Simulation summary

formula, space group, case, theory, cell volume per atom [Å^3/atom]
gallium aluminum arsenide (Ga2AlAs3), "Imm2, no. 44", "biaxial ε_∥ = +0.8%, (001) plane", GFN1-xTB (tight binding), 23